Calculated properties

r2SCAN+rVV10 gives the reaction Si-Si + NH3 → Si-NH2 + H-Si of one molecule with one Si-Si bond in hydrogenated amorphous silicon (a-Si:H) containing 10% hydrogen (H12Si108 supercell) (at one 2.49 Å bond picked for a low transition state, with the attacked Si bonded to 4 Si, and the leaving Si to 4 Si at angles of 82°, 111° and 132° to the bond, in the product) (remark: a learned potential made the glass) a distance from the attacked Si to the leaving Si of 3.87 Å, a distance from the attacked Si to the molecule's N of 1.75 Å, a distance from the molecule's N to the transferred H of 4.71 Å and a distance from the leaving Si to the transferred H of 1.51 Å.
r2SCAN+rVV10 predicts that the reaction Si-Si + H2O → Si-OH + H-Si of one molecule with one Si-Si bond in hydrogenated silicon-rich silicon nitride (SRN, a-SiN:H, H atomic fraction 13%) represented by Si52N56H16 (at one 2.37 Å bond picked for a low product, with the attacked Si bonded to 3 N and 1 Si, and the leaving Si to 3 N and 1 Si at angles of 98°, 98° and 117° to the bond, with the molecule beside it, before it reacts) (remark: the glass is a bond-switching model) has a distance from the attacked Si to the leaving Si of 2.38 Å, a distance from the attacked Si to the molecule's O of 2.54 Å, a distance from the molecule's O to the transferred H of 0.97 Å and a distance from the leaving Si to the transferred H of 4.59 Å.
r2SCAN+rVV10 predicts that the reaction Si-Si + H2 → Si-H + H-Si of one molecule with one Si-Si bond in amorphous hydrogenated silicon carbide (a-SiC:H) containing 42 at.% hydrogen (Si40C44H60 model) (at one 2.49 Å bond picked for a low product, with the attacked Si bonded to 3 C and 1 Si, and the leaving Si to 1 H, 2 C and 1 Si at angles of 96°, 107° and 119° to the bond, with the molecule beside it, before it reacts) (remark: the glass is a bond-switching model) has a distance from the attacked Si to the leaving Si of 2.49 Å, a distance from the attacked Si to the molecule's attacking H of 2.09 Å, a distance from the molecule's attacking H to the transferred H of 0.75 Å and a distance from the leaving Si to the transferred H of 2.60 Å.